Simulation summary

r²SCAN+rVV10 gives the (110) surface of Ga<sub>2</sub>SeS<sub>2</sub> [I4<sub>1</sub>md, no. 109] (Ga termination above a half layer of S and Se) a calculated E<sub>g</sub>(surface) of 2.78 eV.

r²SCAN+rVV10 predicts that the (0001) surface of AgCSO<sub>3</sub>F<sub>3</sub> [R-3, no. 148] (3 F termination above C) has a surface formation energy of 0.08 J/m^2.

r²SCAN predicts that the (011) surface of lanthanum bismuth oxide La<sub>3</sub>BiO<sub>7</sub> [Cmcm, no. 63] (2 O termination above O and 2 O) has a shift of the outer O atoms toward the vacuum, relative to the slab midplane of -0.98 Å.

r²SCAN with HSE06 band edges gives C on As's site in GaAl2As3 [Cc] (site 4a at 0.37 0.25 0.63) an acceptor level (0/-1) above E<sub>v</sub> of 0.05 eV and an acceptor level (0/-1) below E<sub>c</sub> of 2.03 eV.

r²SCAN gives the (10-14) surface of yttrium scandium nitride YScN<sub>2</sub> [R-3m, no. 166] (YScN<sub>2</sub> termination above YScN<sub>2</sub>, from the bulk band edges) an electron affinity χ of 3.08 eV.

r²SCAN predicts that the (001) surface of CrB-type SrGe [Cmcm] (ending in SrGe over SrGe) has a surface formation energy of 0.56 J/m^2.

r²SCAN+rVV10 gives the (10-17) surface of SrCaSeS [R3m] (ending in half a plane of Se over Ca and, on the other side, ending in half a plane of Se over Sr) a mean specific surface energy of 0.85 J/m^2, an occupied surface-state energy relative to the VBM of 0.49 eV and a tensile surface stress averaged over both faces and all in-plane directions of 0.3 N/m.

r²SCAN+U+rVV10 gives Li2CeMnCl8 [P2/m] a ΔE<sub>f</sub> of -1.98 eV/atom.

r²SCAN predicts that the (101) surface of intermetallic MnGaSn [I4/mmm, no. 139] (a half layer of Mn termination above Sn) has a shift of the outer Mn atoms toward the vacuum, relative to the slab midplane of -0.21 Å.

r²SCAN predicts that the (V<sub>O</sub>–Si<sub>Al</sub>) defect complex in α-Al<sub>2</sub>O<sub>3</sub> [R-3c, no. 167] (remark: Si_Al–v_O can rearrange into a lower defect) has a triple donor level (+3/+2) above E<sub>v</sub> of 2.18 eV, a double donor level (+2/+1) above E<sub>v</sub> of 2.61 eV, a transition level (+1/-1) above E<sub>v</sub> of 5.53 eV and a double acceptor level (-1/-2) above E<sub>v</sub> of 6.05 eV.

r²SCAN gives the (10-10) surface of ScAl3 [P63/mmc] (ending in 2 Al over Sc2Al2) a work function of 4.09 eV.

r²SCAN predicts that electron self-trapping in HfAs<sub>8</sub>O<sub>18</sub> [C2/c, no. 15] has a self-trapping energy of 1.23 eV, an energy level below the conduction band minimum of 3.48 eV, a lattice deformation energy of 2.25 eV and a migration barrier of 0.94 eV.

DD-RSH-CAM gives interstitial H in LaCO [C2/m] a transition level (+1/-1) above E<sub>v</sub> of 3.63 eV and a transition level (+1/-1) below E<sub>c</sub> of 1.88 eV.

HSE predicts that the (110) surface of strontium magnesium rhodium oxide Sr<sub>2</sub>MgRhO<sub>6</sub> [I4/m, no. 87] (O termination above MgRhO<sub>2</sub>, from the bulk band edges) has a valence band maximum below the vacuum level of 6.72 eV.

r²SCAN+U+rVV10 gives the (110) surface of rokühnite (FeCl<sub>2</sub>·2H<sub>2</sub>O) (H termination above ClO, from the bulk band edges) a valence band maximum below the vacuum level of 5.98 eV.

r²SCAN with HSE06 band edges predicts that S on P's site in InSiP3 [Pnma] (site 4c at 0.13 0.25 0.1, in the growth that favours it most) has a defect formation energy at mid-gap of 0.71 eV.